According to r2SCAN+D3(BJ), Al$_3$Ga$_3$Sb$_2$As$_4$ (P3m1, no. 156) (remark: doubtful: it includes the strain energy of another functional's geometry) has a formation energy referenced to the P3m1 phases of Ga$_3$SbAs$_2$ and Al$_3$SbAs$_2$ of 3.443 meV/atom. At the PET-OMAD-S (machine-learned potential) level, Al$_5$GaSb$_2$As$_4$ (P3m1, no. 156) (remark: doubtful: the cell and its end members may not have kept one structure) shows a formation energy referenced to the P3m1 phases of Ga$_3$SbAs$_2$ and Al$_3$SbAs$_2$ of 8.512 meV/atom.